Calculated properties

HSE12s predicts that the (001) surface of Hf2MgS4 in C2/m, No. 12 (film 16.4 angstroms in thickness) has a calculated band gap of 0.0 eV. HSE gives the (11-20) surface of Pb3Se2Te in P-3m1, No. 164 (film 6.6 angstroms in thickness) a calculated smallest direct gap of 0.473 eV. r²SCAN gives Hf substituting for Zr in a sheet of ZrSe2I2 (16.7% Hf) an electron affinity of 4.4 eV. HSE predicts that a neutral Rh-on-Zn antisite (next to 12 Zn) in RhZn7 in Fm-3m (32-atom cell, Rh-rich) (remark: doubtful: it includes the strain energy of another functional's geometry) has a defect formation energy of -1.8 eV. HSE gives the (110) surface of AlCo2Si in P4/mmm, No. 123 (film 3.8 angstroms in thickness) (remark: doubtful) a net moment of 0.7 μB/atom. SCAN+rVV10 predicts that substitutional Se on the P site (Se_P) (site 3 of 4) in Al8As3P5 in Cm, No. 8 (substituted fraction x = 1/10) has a calculated widest gap near the Fermi level of 1.937 eV and a calculated gap between filled and empty levels of 0.000 eV. HSEsol predicts that the (11-20) surface of GeSeSnTe in R3m, No. 160 (film 8.4 angstroms in thickness) has an ionization energy of 5.2 eV. optB88-vdW predicts that a neutral Sn vacancy (site 3 of 3) in Pb4Sn3Se2Te5 in Cm (42-atom cell, from the pure elements) (remark: doubtful: it includes the strain energy of another functional's geometry) has a defect formation energy of 1.2 eV. SevenNet-0 (machine-learned potential) predicts that O5Sc2Sr2 in C2/m, No. 12 has a shear modulus (Hill average) of 41.41 GPa, a Young's modulus (Hill average) of 105.3 GPa, a Poisson's ratio (Hill average) of 0.271, a longitudinal speed of sound in a polycrystal of 5.614 km/s, a transverse speed of sound in a polycrystal of 3.146 km/s and an elastic Debye temperature of 420.6 K. r²SCAN predicts that the (001) surface of CuWO4 in P21/c (7.9 Å film) (remark: not the ground state) has an ionization energy of 7.0 eV. HSE12 gives a (110) slab of IrW (film thickness ~8 Å, {100}-oriented with respect to the parent cubic axes, Co in place of the outermost Ir) a calculated band gap of 0.0 eV. HSE predicts that a neutral interstitial N atom (N_i) in InIr2Ti in P4/mmm, No. 123 (32 atoms per supercell, pure elements as reference) (remark: doubtful: it includes the strain energy of another functional's geometry) has a defect formation energy of 0.3 eV.